According to r²SCAN, TiMo3Fe8 (space group P3m1) has a net magnetic moment μ of 1.70 μB per atom.
According to r2SCAN+U, Sr2Cu2CoO7 (space group P1) has a net magnetic moment μ of 0.27 μB per atom.
According to r²SCAN, BaCoAuP (space group P4/nmm) has a net magnetic moment μ of 0.18 μB per atom.
According to r2SCAN+rVV10, CsTl2NpBr8 (space group P2/m) has a net magnetic moment μ of 0.00 μB per atom.
At the r²SCAN level, ScMnCoGe2 (space group I-4m2) shows a net magnetic moment μ of 0.80 μB per atom.
According to r²SCAN, Hf2Co5GaB2 (space group P4/mbm) has a net magnetic moment μ of 0.00 μB per atom.
According to r²SCAN, LaFe4Ge6 (space group I-42m) has a net magnetic moment μ of 0.00 μB per atom.
At the r2SCAN+U level, BaCuPdF6 (space group C2) shows a net magnetic moment μ of 0.11 μB per atom.